First-principles data

## Ca2CoNi2 (Immm)
r²SCAN results
largest spin moment within a sphere: 1.85 μB

## orthorhombic CePd2Si (No. 62)
r²SCAN results
largest spin moment within a sphere: 0.92 μB
best other order less best altermagnet: -2.3 meV per magnetic atom